DFT results

1. Zn2SeO3 in Pn-3m: GGA-PBEsol (remark: doubtful: the cell and its end members may not have kept one structure) enthalpy of mixing ΔH$_{mix}$ from the Fm-3m end members ZnO$_2$ and ZnSe$_2$ 144.7 meV atom⁻¹